Relaxed structures from a DFT study of an extra O atom in amorphous Ti35Si22N43

They can include metastable forms, forms that only their symmetry keeps from distorting, and reference structures, such as a clean host or a free molecule. Many lattices were held, and may come from another functional. Learned potentials proposed many of the starting structures, and made any amorphous part.

A cell of the glass with one added O atom (50 N, 1 O, 26 Si and 40 Ti atoms), relaxed in r2SCAN:
117
Lattice="10.9218 0.0246 -0.2011 0.0218 11.1882 -0.069 -0.2009 -0.0712 10.9122" pbc="T T T"
Ti 9.277 5.021 -0.068
N 9.422 7.12 -0.014
Si 8.066 0.526 0.051
Ti 10.334 2.139 0.289
Ti 6.973 9.47 0.251
N 0.903 9.577 0.292
N 4.588 1.019 0.409
N 6.525 7.483 0.478
Ti 4.282 10.086 0.654
Ti 3.175 6.175 0.795
Ti 6.03 5.511 0.89
N 3.409 8.268 0.875
Si 1.07 11.151 1.018
N 9.001 3.366 1.079
N 1.208 6.815 1.127
N 6.072 3.348 1.259
Si 1.717 8.441 1.313
N 3.085 3.005 1.529
Ti 6.241 1.085 1.664
Ti 8.223 7.358 1.65
N 9.195 9.237 1.744
Si 3.591 1.375 1.785
N 10.735 0.598 1.919
Si 1.399 3.15 1.937
N 5.87 10.207 1.878
N 2.604 11.174 1.911
Si 0.013 5.811 1.963
Ti 8.982 11.171 2.097
N 4.378 5.721 2.277
Ti 7.708 3.655 2.476
N 7.439 5.609 2.475
Ti 4.709 3.742 2.791
N 0.861 4.582 2.824
N 10.139 6.903 2.941
Si 10.388 8.659 2.924
N 1.155 8.986 2.884
N 7.787 1.427 3.127
N 4.629 1.586 3.159
N 7.009 8.044 3.419
Si 5.958 9.414 3.395
N 1.32 2.219 3.558
Ti 2.734 10.054 3.838
Ti 4.206 6.861 3.935
N 4.378 8.857 3.935
Ti 0.601 0.391 4.025
Si 7.051 6.403 3.959
N 6.34 3.537 4.096
N 9.576 3.449 4.176
Si 0.386 3.599 4.161
Si 8.872 1.885 4.404
Ti 6.165 1.571 4.471
N 3.672 4.006 4.5
N 9.672 8.766 4.533
Ti 3.063 1.994 4.695
Si 9.854 6.985 4.695
N 6.577 10.418 4.737
N 9.978 0.659 4.894
N 5.667 6.089 4.966
N 8.329 6.31 5.149
N 3.699 0.178 5.338
N 2.848 6.622 5.263
Ti 7.715 8.782 5.328
N 1.242 10.005 5.25
N 1.303 3.94 5.591
Ti 5.332 4.158 5.592
Si 2.73 4.907 5.624
N 7.969 1.989 5.889
N 0.207 6.652 5.93
Ti 4.73 9.712 5.868
Ti 10.317 10.069 5.995
Ti 8.622 4.122 6.115
Ti 1.654 8.161 6.065
N 5.172 2.217 6.203
O 5.888 8.181 6.347
Ti 7.499 11.157 6.55
Ti 2.007 0.036 6.698
Si 4.422 0.852 6.893
Ti 9.864 1.623 6.865
Ti 6.95 6.439 6.858
Ti 4.198 6.924 7.049
Si 0.42 3.631 7.087
N 6.767 4.479 7.083
N 3.669 4.907 7.132
N 5.735 10.97 7.43
Ti 6.757 2.58 7.544
Si 0.28 5.94 7.497
Si 8.529 8.901 7.675
N 0.277 0.264 7.828
Si 3.219 9.313 7.878
Si 9.104 5.642 8.206
Si -0.056 8.415 8.246
Ti 6.042 9.044 8.252
N 5.715 6.916 8.527
Si 9.838 10.745 8.455
Si 2.141 7.373 8.671
Si 9.333 3.312 8.764
Ti 5.595 4.812 8.844
Si 3.23 0.956 8.855
Si 8.289 1.202 8.909
Ti 2.53 4.64 8.882
Ti 1.009 2.016 8.997
N 5.616 2.731 9.213
N 2.819 2.662 9.29
Ti 1.291 10.323 9.324
N 7.825 8.909 9.364
Ti 5.602 0.541 9.622
Ti 7.442 6.907 9.711
N 5.13 9.646 9.981
Ti 0.135 6.582 10.117
N 7.086 4.976 10.209
Ti 4.645 7.581 10.228
N 4.126 5.128 10.335
Si 0.455 4.111 10.408
N 0.691 0.823 10.565
Ti 7.203 2.995 10.59
Ti 9.477 8.979 10.586
Ti 4.322 3.037 10.678

A cell of the glass with one added O atom (50 N, 1 O, 26 Si and 40 Ti atoms), relaxed in r2SCAN:
117
Lattice="11.4651 0.0231 -0.1139 0.0274 11.0748 -0.0716 -0.1102 -0.068 10.8842" pbc="T T T"
N 7.258 5.011 0.023
N 1.716 0.347 0.071
Si 7.432 2.098 0.15
N 4.093 3.138 0.064
Si 6.612 6.656 0.137
N 7.117 9.84 0.155
Ti 10.751 8.07 0.489
N 4.667 0.196 0.584
Ti 2.687 4.367 0.687
Ti 2.966 1.589 0.863
Ti 5.614 4.213 0.853
Si 6.373 0.118 0.99
N 3.704 8.509 0.967
Ti 0.393 10.489 1.039
Si 9.544 2.229 1.136
Ti 8.169 8.423 1.146
Ti 8.768 5.201 1.328
N 9.754 9.981 1.35
N 1.491 2.904 1.503
N 3.974 5.731 1.677
Ti 0.057 4.244 1.941
N 9.519 7.008 1.893
Ti 2.169 7.601 2
N 0.499 8.616 2.128
Ti 3.667 10.171 2.118
Ti 5.331 7.429 2.209
N 6.426 0.13 2.737
N 3.15 1.056 2.745
N 9.122 1.411 2.752
N 5.34 3.54 2.847
N 0.768 5.934 2.838
N 7.227 8.361 2.829
Si 9.953 10.975 2.765
N 0.173 0.164 3.121
N 8.149 4.723 3.113
Ti 1.289 1.86 3.203
Si 4.415 4.984 3.177
Ti 10.913 7.336 3.282
Ti 4.973 1.615 3.363
N 4.784 9.141 3.447
Ti 9.362 3.204 3.511
Si 6.421 9.673 3.493
N 11.298 3.431 3.658
Ti 8.132 6.651 3.67
Ti 1.176 9.634 3.747
N 5.518 6.133 3.855
N 2.502 7.373 4.021
O 9.18 10.321 4.039
N 3.043 4.576 4.059
Si 1.854 5.782 4.179
Ti 6.71 3.904 4.292
Ti 7.726 0.821 4.38
Si 3.539 8.561 4.562
N 2.81 10.095 4.846
N 8.087 2.645 4.918
N 9.685 6.756 4.923
N 6.841 10.1 5.127
N 4.304 1.476 5.203
N -0.017 8.82 5.155
N 1.618 2.366 5.368
Si 0.379 3.594 5.382
Si 5.643 6.881 5.444
N 7.264 7.371 5.381
Ti 8.556 8.963 5.401
Ti 4.848 10.569 5.38
Ti 3.483 3.242 5.549
N 0.995 5.294 5.668
N 5.504 3.734 5.843
N 4.539 8.158 5.871
Ti 2.534 0.683 6.068
Ti 11.252 7.166 6.15
Si 11.268 9.909 6.445
N 10.677 3.281 6.465
Ti 8.483 6.366 6.592
Ti 8.706 2.696 6.737
Ti 5.564 1.909 6.778
Si 5.115 5.098 6.766
N 1.075 10.978 6.961
N 3.427 4.811 7.082
Ti 7.03 10.341 7.141
Si 9.354 0.157 7.157
Si 1.917 5.546 7.199
N 8.305 4.56 7.336
N 1.853 7.219 7.419
Ti -0.066 1.578 7.497
N 8.247 8.508 7.523
N 10.087 6.555 7.761
Ti 3.928 8.319 7.763
N 11.224 8.797 7.817
Si 4.552 10.986 7.898
Ti 10.253 4.583 8.018
Si 3.294 2.042 8.131
N 0.878 4.784 8.386
N 5.784 4.982 8.35
Si 9.686 8.126 8.421
N 5.552 9.628 8.578
Si 7.331 1.378 8.654
Si 1.196 8.098 8.758
Si 5.511 6.656 8.859
Ti 2.001 -0.051 8.966
Si 1.419 3.148 8.991
N 2.556 9.08 9.14
Si 10.775 0 9.243
Si 9.563 2.162 9.245
Ti 7.403 4.002 9.152
Ti 4.054 4.258 9.203
Ti 7.066 8.555 9.328
Ti 5.014 1.641 9.998
N 2.661 5.528 10.023
Si 0.882 5.56 10.043
N 9.158 8.461 10.035
N 0.526 7.268 10.129
Ti 4.251 9.617 10.183
Si 10.263 4.258 10.467
Ti 8.878 10.7 10.56
Ti 0.205 1.988 10.831
Ti 3.925 6.769 10.787

A cell of the glass after its guest was taken out (50 N, 26 Si and 40 Ti atoms), relaxed in r2SCAN:
116
Lattice="11.4651 0.0231 -0.1139 0.0274 11.0748 -0.0716 -0.1102 -0.068 10.8842" pbc="T T T"
N 7.257 5.034 0.005
N 1.706 0.289 0.1
N 4.101 3.134 0.071
Si 6.603 6.673 0.127
Si 7.454 2.12 0.176
N 7.113 9.854 0.163
Ti 10.755 8.084 0.503
N 4.665 0.204 0.601
Ti 2.686 4.359 0.686
Ti 2.952 1.575 0.852
Ti 5.624 4.224 0.852
Si 6.372 0.136 1.003
N 3.692 8.51 0.97
Ti 8.181 8.44 1.129
Ti 0.308 10.552 1.114
Si 9.578 2.124 1.212
Ti 8.762 5.193 1.318
N 9.737 9.959 1.402
N 1.48 2.902 1.488
N 3.977 5.724 1.669
Ti 0.044 4.237 1.928
N 9.526 6.992 1.865
Ti 2.15 7.601 2.004
N 0.497 8.626 2.139
Ti 3.62 10.17 2.125
Ti 5.332 7.441 2.2
N 6.426 0.164 2.749
N 3.126 1.075 2.751
N 9.125 1.351 2.84
N 0.756 5.931 2.843
N 7.25 8.376 2.819
N 5.341 3.542 2.856
Si 9.866 10.82 2.976
N 8.139 4.726 3.093
N 0.123 0.124 3.224
Ti 1.229 1.84 3.18
Si 4.405 4.988 3.175
Ti 4.929 1.615 3.333
Ti 10.893 7.338 3.289
N 4.797 9.156 3.428
Ti 9.347 3.187 3.528
Si 6.446 9.695 3.475
N 11.293 3.425 3.66
Ti 8.138 6.659 3.662
N 5.511 6.145 3.849
Ti 1.162 9.626 3.766
N 2.496 7.37 4.023
N 3.037 4.571 4.057
Si 1.844 5.776 4.18
Ti 6.696 3.969 4.291
Ti 7.836 0.808 4.387
Si 3.545 8.563 4.539
N 2.816 10.095 4.835
N 7.988 2.685 4.914
N 9.687 6.743 4.923
N 11.38 8.855 5.06
N 6.906 10.111 5.091
N 4.358 1.466 5.194
Ti 8.659 8.978 5.337
N 1.612 2.351 5.394
Si 0.378 3.589 5.383
Si 5.651 6.897 5.437
N 7.272 7.382 5.37
Ti 4.875 10.546 5.387
Ti 3.486 3.241 5.551
N 0.992 5.287 5.67
N 5.481 3.749 5.846
N 4.546 8.179 5.854
Ti 2.564 0.688 6.071
Ti 11.255 7.169 6.169
N 10.675 3.298 6.471
Si 11.291 9.931 6.469
Si 9.374 0.209 6.582
Ti 8.489 6.399 6.585
Ti 8.718 2.703 6.711
Ti 5.58 1.934 6.804
Si 5.102 5.116 6.769
N 1.127 10.954 6.987
N 3.418 4.813 7.09
Ti 7.08 10.332 7.106
Si 1.9 5.535 7.208
Ti 11.39 1.567 7.346
N 8.298 4.58 7.32
N 1.797 7.208 7.411
N 8.272 8.546 7.514
N 10.091 6.574 7.775
Ti 3.964 8.375 7.757
N 11.221 8.836 7.852
Si 4.591 10.991 7.9
Ti 10.244 4.602 8.006
Si 3.307 2.034 8.145
N 5.785 4.995 8.349
N 0.867 4.761 8.4
Si 9.689 8.147 8.431
N 5.58 9.636 8.579
Si 7.357 1.341 8.656
Si 1.196 8.09 8.768
Si 5.521 6.675 8.855
Ti 2.044 11.012 8.911
Si 1.423 3.124 9.001
Ti 7.41 3.993 9.144
N 2.569 9.063 9.138
Si 10.704 -0.005 9.213
Si 9.565 2.129 9.207
Ti 4.064 4.253 9.205
Ti 7.091 8.58 9.327
Ti 5.03 1.643 10.012
N 2.672 5.517 10.013
Si 0.89 5.543 10.062
N 0.529 7.254 10.142
N 9.157 8.446 10.051
Ti 4.273 9.628 10.197
Si 10.212 4.163 10.45
Ti 8.877 10.764 10.623
Ti 0.22 1.947 10.849
Ti 3.916 6.777 10.784

A cell of the glass with one added O atom (50 N, 1 O, 26 Si and 40 Ti atoms), relaxed in r2SCAN:
117
Lattice="11.0478 -0.1079 -0.0498 -0.1122 11.6351 0.0535 -0.0484 0.055 11.3222" pbc="T T T"
Si 8.087 5.802 0.023
N 3.928 10.226 0.142
N 8.708 0.783 0.173
Ti 5.872 3.287 0.443
N 8.163 7.505 0.425
N 4.018 3.666 0.547
Si 6.693 8.489 0.521
Si 10.804 4.685 0.659
N 5.164 1.242 0.918
Ti 3.244 1.946 0.984
N 9.103 4.823 1.085
Si 3.533 5.145 1.31
Ti 9.831 8.831 1.324
Si 0.328 6.947 1.354
Ti 9.598 0.577 1.835
Si 1.231 3.416 1.823
N 3.437 8.259 1.971
N 2.113 11.009 2.013
N 6.149 8.522 2.101
Ti 3.92 10.208 2.148
N 4.797 5.842 2.26
N 10.456 10.47 2.297
N 6.455 3.395 2.386
N 2.303 4.734 2.487
Ti 9.174 6.416 2.581
Si 4.854 7.527 2.595
Ti 1.609 8.738 2.581
Ti 5.42 1.625 2.782
N 9.735 2.287 2.773
N 8.226 -0.054 2.925
Ti 8.426 3.802 2.93
N 3.59 1.929 3.09
Si 5.902 4.879 3.139
Si 0.772 11.391 3.081
N 9.063 8.28 3.237
N 7.347 5.818 3.256
N 5.114 11.243 3.302
Si 0.295 1.991 3.601
Ti 0.868 5.758 3.691
Si 6.723 11.34 3.886
Ti 7.133 7.984 3.964
Ti 9.117 10.126 3.971
Ti 2.527 3.32 4.051
N 1.438 7.52 4.206
N 9.919 5.67 4.26
N 5.124 7.764 4.302
N 3.05 9.846 4.271
Ti 3.428 0.408 4.443
N 6.743 1.29 4.496
Ti 8.822 1.567 4.475
N 7.086 9.908 4.75
N 8.43 3.411 4.953
Ti 4.988 9.752 5.005
Ti 7.985 5.318 5.141
Ti 9.692 7.631 5.143
Ti 3.262 7.807 5.091
Si 1.501 10.257 5.055
N 1.252 4.315 5.267
Si 4.869 4.569 5.342
N 3.92 5.993 5.754
N 7.754 7.289 5.839
Si 5.734 1.364 5.883
N 9.657 9.611 5.882
N 4.708 11.535 5.962
Ti 10.661 5.046 6.08
Si 1.03 7.418 6.088
Ti 0.754 2.538 6.175
Ti 5.642 7.105 6.323
Si 9.602 11.436 6.316
Si 3.713 2.622 6.378
N 4.212 8.84 6.553
Ti 7.769 9.142 6.669
Ti 2.436 5.328 6.756
Si 1.475 0.093 6.896
Ti 8.487 3.057 6.994
N 6.924 1.456 7.162
N 10.52 3.388 7.184
Si 6.449 4.708 7.219
Ti 0.069 9.421 7.262
Ti 4.465 10.629 7.633
Ti 8.336 6.477 7.72
Si 7.521 11.574 7.7
N 6.396 10.232 7.797
Ti 3.258 7.886 7.992
Si -0.075 6.925 8.108
Ti 5.595 2.393 8.44
N 5.216 7.264 8.361
N 5.376 4.366 8.632
N 2.876 5.861 8.618
N 8.116 8.316 8.556
Si 2.154 10.16 8.723
Ti 2.857 1.045 8.918
Ti 10.192 4.403 8.945
N 4.705 0.537 9.02
Ti 6.282 8.71 9.094
N 8.173 0.222 9.212
N 8.908 2.994 9.241
Ti 7.329 4.254 9.477
Ti 4.614 5.9 9.643
N 8.743 5.775 9.718
Ti 9.463 7.848 9.915
Si 10.903 10.083 9.856
Si 8.183 1.71 10.069
Ti 1.627 6.066 10.11
N 6.586 2.398 10.201
N 0.37 4.596 10.44
Si 8.183 10.944 10.705
N 2.414 1.169 10.758
O 5.482 7.852 10.847
N 9.409 9.797 10.827
Ti 5.111 11.571 10.865
Si 0.99 8.474 10.996
N 6.705 10.099 10.988
N 6.521 5.078 11.136
Ti 3.463 8.28 11.206
N 3.239 6.236 11.28
Ti 1.978 10.949 11.304

A cell of the glass after its guest was taken out (50 N, 26 Si and 40 Ti atoms), relaxed in r2SCAN:
116
Lattice="11.0478 -0.1079 -0.0498 -0.1122 11.6351 0.0535 -0.0484 0.055 11.3222" pbc="T T T"
Si 8.129 5.798 0.042
N 4.006 10.209 0.062
N 8.764 0.841 0.163
Ti 5.894 3.271 0.453
N 4.038 3.648 0.532
N 8.266 7.492 0.49
Si 6.743 8.492 0.458
Si 10.821 4.65 0.68
N 5.174 1.226 0.938
Ti 3.256 1.925 0.976
N 9.133 4.808 1.099
Si 3.547 5.119 1.304
Si 0.383 6.93 1.325
Ti 9.87 8.826 1.307
Ti 9.607 0.598 1.847
Si 1.255 3.388 1.829
N 3.494 8.249 1.906
N 2.161 10.977 1.981
N 6.183 8.523 2.055
Ti 3.99 10.185 2.073
N 4.82 5.821 2.234
N 10.457 10.497 2.273
N 6.472 3.374 2.398
N 2.324 4.713 2.482
Si 4.892 7.511 2.535
Ti 9.216 6.427 2.566
Ti 1.692 8.708 2.555
Ti 5.422 1.61 2.799
N 9.743 2.3 2.804
N 8.225 -0.053 2.925
Ti 8.432 3.802 2.925
Si 0.805 11.38 3.03
N 3.59 1.9 3.095
Si 5.926 4.873 3.129
N 7.373 5.822 3.228
N 9.109 8.288 3.241
N 5.114 11.209 3.304
Si 0.304 1.973 3.613
Ti 0.885 5.748 3.678
Ti 7.151 7.987 3.924
Si 6.723 11.316 3.886
Ti 9.139 10.139 3.968
Ti 2.552 3.307 4.054
N 1.49 7.494 4.178
N 5.142 7.74 4.249
N 9.932 5.666 4.253
N 3.053 9.795 4.299
Ti 3.431 0.348 4.418
N 6.729 1.261 4.509
Ti 8.804 1.566 4.484
N 7.088 9.895 4.756
N 8.379 3.412 4.954
Ti 4.996 9.71 5.019
Si 1.482 10.224 5.019
Ti 8.003 5.331 5.115
Ti 3.276 7.779 5.08
Ti 9.683 7.643 5.154
N 1.257 4.31 5.259
Si 4.876 4.527 5.304
N 3.929 5.957 5.707
N 7.756 7.288 5.807
Si 5.715 1.332 5.891
N 9.602 9.605 5.904
N 4.695 11.49 5.979
Ti 10.67 5.062 6.076
Si 1.032 7.431 6.058
Ti 0.75 2.55 6.174
Ti 5.647 7.073 6.162
Si 9.572 11.426 6.315
Si 3.711 2.592 6.37
N 4.3 8.692 6.645
Ti 2.429 5.341 6.701
Ti 7.718 9.117 6.707
Si 1.434 0.116 6.824
Ti 8.479 3.099 6.982
N 6.905 1.475 7.167
N 10.503 3.402 7.171
Ti 0.063 9.424 7.229
Si 6.376 4.826 7.256
Ti 4.488 10.6 7.634
Ti 8.332 6.479 7.714
Si 7.519 11.596 7.713
N 6.401 10.255 7.888
Ti 3.034 7.946 8.013
Si -0.056 6.939 8.105
Ti 5.571 2.397 8.436
N 5.331 4.351 8.635
N 2.755 5.843 8.597
N 8.027 8.256 8.588
Si 2.091 10.254 8.634
Ti 2.859 1.075 8.89
Ti 10.168 4.426 8.932
N 4.693 0.533 8.991
N 8.24 0.265 9.197
N 8.867 3.043 9.218
N 4.622 7.73 9.328
Ti 6.303 8.782 9.297
Ti 7.287 4.288 9.489
Ti 4.37 5.823 9.619
N 8.739 5.781 9.718
Ti 9.46 7.847 9.906
Si -0.125 10.173 9.889
Si 8.197 1.745 10.058
N 6.574 2.381 10.195
Ti 1.521 6.052 10.163
N 0.326 4.553 10.444
N 2.443 1.163 10.74
Si 8.241 11.002 10.701
N 9.432 9.812 10.818
Ti 5.169 11.629 10.841
Si 1.055 8.477 10.961
N 6.747 10.201 11.012
Ti 3.551 8.273 11.077
N 6.569 5.061 11.19
N 3.248 6.196 11.254
Ti 2.036 10.926 11.263

A cell of the glass with one added O atom (50 N, 1 O, 26 Si and 40 Ti atoms), relaxed in r2SCAN:
117
Lattice="11.0478 -0.1079 -0.0498 -0.1122 11.6351 0.0535 -0.0484 0.055 11.3222" pbc="T T T"
Si 8.11 5.793 0.049
N 8.742 0.79 0.211
N 3.909 10.274 0.152
Ti 5.873 3.292 0.473
N 8.189 7.492 0.47
Si 6.697 8.427 0.454
N 4.016 3.673 0.576
Si 10.827 4.699 0.681
N 5.151 1.248 0.954
Ti 3.235 1.951 1.002
N 9.125 4.822 1.11
Si 3.522 5.145 1.337
Ti 9.835 8.834 1.345
Si 0.351 6.968 1.373
Ti 9.614 0.591 1.877
Si 1.236 3.422 1.862
N 3.513 8.336 1.968
O 6.2 8.355 2.045
N 2.073 11.061 2.004
Ti 3.861 10.312 2.155
N 4.806 5.843 2.27
N 10.454 10.468 2.323
N 6.468 3.4 2.409
N 2.311 4.737 2.53
Ti 9.187 6.423 2.594
Si 4.841 7.51 2.606
Ti 1.629 8.773 2.596
Ti 5.418 1.636 2.816
N 9.741 2.301 2.818
N 8.245 -0.037 2.97
Ti 8.445 3.822 2.968
N 3.588 1.929 3.131
Si 0.758 11.408 3.111
Si 5.915 4.882 3.161
N 7.35 5.84 3.273
N 9.066 8.284 3.262
N 5.15 11.233 3.292
Si 0.301 2.006 3.643
Ti 0.874 5.771 3.723
Si 6.736 11.356 3.92
Ti 7.178 7.937 4.047
Ti 9.122 10.129 4.003
Ti 2.542 3.335 4.093
N 1.442 7.543 4.206
N 9.919 5.657 4.272
N 5.143 7.805 4.264
N 3.046 9.879 4.262
Ti 3.411 0.445 4.518
N 6.742 1.307 4.524
Ti 8.83 1.576 4.513
N 7.092 9.907 4.762
N 8.43 3.409 4.997
Ti 4.987 9.773 4.999
Ti 3.257 7.825 5.089
Si 1.502 10.277 5.069
Ti 7.983 5.315 5.164
Ti 9.705 7.628 5.16
N 1.256 4.321 5.294
Si 4.869 4.574 5.353
N 3.913 6.006 5.72
Si 5.747 1.376 5.923
N 7.772 7.28 5.884
N 9.65 9.607 5.921
N 4.731 11.541 5.974
Ti 10.663 5.04 6.098
Si 1.036 7.419 6.101
Ti 0.774 2.547 6.212
Ti 5.64 7.092 6.289
Si 3.708 2.628 6.431
Si 9.58 11.427 6.368
N 4.221 8.849 6.546
Ti 7.766 9.141 6.703
Ti 2.458 5.338 6.779
Si 1.527 0.114 6.91
Ti 8.486 3.044 7.036
N 6.936 1.45 7.2
N 10.528 3.39 7.213
Si 6.432 4.692 7.248
Ti 0.094 9.434 7.26
Ti 4.477 10.636 7.649
Ti 8.316 6.461 7.74
N 6.388 10.223 7.817
Si 7.504 11.56 7.754
Ti 3.275 7.895 7.986
Si -0.09 6.923 8.105
N 5.236 7.195 8.265
Ti 5.596 2.41 8.476
N 2.896 5.902 8.63
N 8.095 8.296 8.584
N 5.402 4.386 8.687
Si 2.156 10.184 8.732
Ti 2.881 1.078 8.932
Ti 10.203 4.396 8.972
N 4.718 0.532 9.052
Ti 6.199 8.621 9.077
N 8.129 0.203 9.276
N 8.92 2.979 9.27
Ti 7.342 4.245 9.509
N 8.754 5.769 9.741
Ti 4.693 5.988 9.75
Ti 9.459 7.853 9.913
Si 10.899 10.08 9.856
Si 8.189 1.704 10.109
Ti 1.657 6.073 10.108
N 6.595 2.398 10.245
N 0.385 4.609 10.461
N 2.401 1.209 10.762
N 5.439 7.794 10.78
N 9.414 9.789 10.841
Si 8.184 10.939 10.775
Ti 5.136 11.585 10.903
Si 1.01 8.479 10.995
N 6.536 5.08 11.167
Ti 3.532 8.302 11.211
N 6.714 10.123 11.152
N 3.204 6.247 11.325
Ti 1.953 10.986 11.289

A cell of the glass after its guest was taken out (50 N, 26 Si and 40 Ti atoms), relaxed in r2SCAN:
116
Lattice="11.0478 -0.1079 -0.0498 -0.1122 11.6351 0.0535 -0.0484 0.055 11.3222" pbc="T T T"
Si 8.089 5.788 0.084
N 3.887 10.293 0.096
N 8.709 0.777 0.243
Ti 5.85 3.287 0.476
N 3.994 3.659 0.589
N 8.122 7.471 0.576
Si 6.575 8.364 0.613
Si 10.826 4.713 0.685
N 5.119 1.221 0.959
Ti 3.21 1.932 1.002
N 9.126 4.819 1.131
Si 3.521 5.152 1.328
Si 0.34 6.986 1.373
Ti 9.811 8.839 1.36
Ti 9.625 0.602 1.886
Si 1.236 3.437 1.872
N 3.583 8.374 1.93
N 2.078 11.092 1.968
Ti 3.879 10.369 2.102
N 4.821 5.85 2.235
N 10.458 10.476 2.308
N 6.465 3.392 2.409
Si 5.007 7.556 2.439
N 2.318 4.748 2.533
Ti 9.182 6.434 2.605
Ti 1.689 8.783 2.562
Ti 5.418 1.621 2.813
N 9.749 2.314 2.83
N 8.28 -0.027 3.006
Ti 8.435 3.818 2.965
Si 5.909 4.886 3.145
Si 0.768 11.411 3.089
N 3.6 1.917 3.16
N 7.348 5.841 3.282
N 9.079 8.291 3.292
N 5.202 11.214 3.26
Si 0.305 2.001 3.659
Ti 0.881 5.775 3.728
Si 6.763 11.363 3.936
Ti 9.154 10.139 4.024
Ti 2.538 3.327 4.085
N 5.2 7.848 4.146
Ti 7.204 7.938 4.086
N 1.473 7.546 4.176
N 3.051 9.886 4.232
N 9.931 5.668 4.287
N 6.745 1.318 4.525
Ti 8.846 1.581 4.527
Ti 3.388 0.454 4.563
N 7.118 9.916 4.785
Ti 5 9.777 4.95
N 8.435 3.412 5.008
Ti 3.31 7.813 4.986
Si 1.498 10.259 5.038
Ti 7.996 5.315 5.165
Ti 9.729 7.628 5.188
N 1.27 4.323 5.3
Si 4.888 4.569 5.341
N 3.952 6.019 5.683
Si 5.756 1.373 5.93
N 7.785 7.275 5.901
N 9.641 9.614 5.953
N 4.756 11.53 5.959
Ti 10.677 5.041 6.108
Si 1.084 7.445 6.078
Ti 0.784 2.548 6.225
Ti 5.639 7.093 6.274
Si 3.704 2.63 6.438
Si 9.561 11.43 6.413
N 4.241 8.825 6.489
Ti 2.49 5.341 6.741
Ti 7.768 9.138 6.721
Si 1.566 0.113 6.879
Ti 8.486 3.033 7.052
N 6.938 1.435 7.214
N 10.532 3.393 7.229
Si 6.433 4.675 7.248
Ti 0.11 9.445 7.252
Ti 4.471 10.615 7.621
Ti 8.283 6.451 7.76
N 6.371 10.195 7.838
Si 7.479 11.54 7.79
Ti 3.273 7.907 7.934
Si 10.929 6.827 8.016
N 5.273 7.206 8.248
Ti 5.589 2.407 8.474
N 2.895 5.924 8.6
N 8.083 8.285 8.606
N 5.395 4.387 8.687
Si 2.157 10.178 8.721
Ti 2.882 1.08 8.911
N 4.711 0.519 9.022
Ti 10.185 4.394 8.981
Ti 6.204 8.609 9.131
N 8.034 0.168 9.338
N 8.909 2.955 9.291
Ti 7.334 4.237 9.523
Ti 4.668 5.991 9.716
N 8.736 5.774 9.774
Ti 9.455 7.838 9.933
Si 10.862 10.087 9.858
Si 8.16 1.686 10.136
Ti 1.649 6.093 10.085
N 6.568 2.39 10.253
N 0.376 4.632 10.459
N 2.385 1.23 10.739
N 5.404 7.769 10.78
Si 8.129 10.908 10.84
N 9.379 9.773 10.855
Ti 5.144 11.59 10.879
Si 0.993 8.492 10.989
N 6.53 5.057 11.185
Ti 3.514 8.319 11.2
N 3.182 6.238 11.305
N 6.664 10.087 11.257
Ti 1.928 11.006 11.261

A cell of the glass after its guest was taken out (50 N, 26 Si and 40 Ti atoms), relaxed in r2SCAN:
116
Lattice="11.0478 -0.1079 -0.0498 -0.1122 11.6351 0.0535 -0.0484 0.055 11.3222" pbc="T T T"
Si 8.075 5.816 0.075
N 3.87 10.253 0.152
N 8.72 0.759 0.251
Ti 5.895 3.294 0.484
N 4.03 3.663 0.55
N 8.077 7.486 0.598
Si 6.537 8.378 0.639
Si 10.825 4.812 0.748
N 5.155 1.236 0.96
Ti 3.257 1.953 0.991
N 9.118 4.873 1.127
Si 0.402 7.208 1.146
Si 3.539 5.137 1.309
Ti 9.747 8.874 1.439
Si 1.211 3.409 1.842
Ti 9.583 0.627 1.916
N 2.023 11.04 1.95
N 3.517 8.328 1.965
N 4.818 5.84 2.24
Ti 3.82 10.319 2.155
N 10.4 10.517 2.341
N 6.499 3.406 2.414
N 2.326 4.714 2.48
Si 4.969 7.545 2.468
Ti 9.165 6.455 2.556
Ti 5.419 1.642 2.823
Ti 1.675 8.667 2.755
N 9.743 2.323 2.87
N 8.228 -0.007 3.014
Ti 8.502 3.891 3.035
N 3.576 1.921 3.124
Si 5.925 4.889 3.144
Si 0.744 11.408 3.082
N 7.334 5.883 3.299
N 9.057 8.305 3.312
N 5.146 11.222 3.286
Ti 0.812 5.729 3.5
Si 0.313 2.014 3.671
Si 6.718 11.368 3.952
Ti 2.542 3.354 4.069
Ti 7.19 7.937 4.102
Ti 9.106 10.149 4.054
N 9.882 5.618 4.228
N 1.499 7.378 4.241
N 5.181 7.851 4.165
N 3.027 9.851 4.243
Ti 3.412 0.447 4.523
Ti 8.815 1.589 4.544
N 6.714 1.319 4.55
N 7.095 9.927 4.81
Ti 4.987 9.763 4.99
N 8.428 3.408 5.054
Ti 3.31 7.791 5.062
Si 1.478 10.277 5.051
Ti 7.965 5.321 5.185
Ti 9.727 7.61 5.181
N 1.26 4.367 5.263
Si 4.913 4.56 5.347
N 3.976 6.003 5.699
N 7.786 7.274 5.915
Si 5.744 1.367 5.963
N 9.646 9.599 5.959
N 4.702 11.539 5.991
Ti 10.673 5.041 6.069
Si 1.072 7.375 6.099
Ti 0.807 2.582 6.214
Ti 5.641 7.087 6.315
Si 3.715 2.635 6.428
Si 9.6 11.435 6.391
N 4.25 8.811 6.535
Ti 2.519 5.298 6.748
Ti 7.782 9.13 6.737
Si 1.339 0.126 6.901
Ti 8.507 3.034 7.07
N 6.956 1.42 7.224
N 10.563 3.417 7.231
Si 6.453 4.667 7.269
Ti 0.12 9.4 7.274
Ti 4.521 10.609 7.66
Ti 8.316 6.434 7.767
Si 7.521 11.536 7.797
N 6.411 10.187 7.853
Ti 3.244 7.893 7.99
Si -0.1 6.923 8.103
N 5.279 7.197 8.277
Ti 5.618 2.4 8.495
N 2.929 5.863 8.599
N 8.101 8.272 8.62
Si 2.19 10.28 8.62
N 5.412 4.369 8.694
Ti 2.901 1.088 8.878
N 4.739 0.523 9.037
Ti 10.209 4.386 9.003
Ti 6.213 8.602 9.152
N 8.093 0.153 9.341
N 8.951 2.943 9.302
Ti 7.369 4.235 9.526
Ti 4.687 5.974 9.733
N 8.757 5.785 9.783
Ti 9.475 7.858 9.935
Si 10.797 10.255 9.851
Si 1.202 8.56 10.038
Si 8.194 1.674 10.142
Ti 1.659 6.048 10.057
N 6.616 2.399 10.266
N 0.367 4.65 10.523
N 2.461 1.182 10.733
N 5.37 7.791 10.797
N 9.408 9.75 10.891
Si 8.137 10.891 10.854
Ti 5.097 11.57 10.908
N 6.522 5.079 11.161
Ti 3.479 8.269 11.217
Ti 1.937 10.993 11.244
N 3.176 6.238 11.31
N 6.659 10.092 11.259
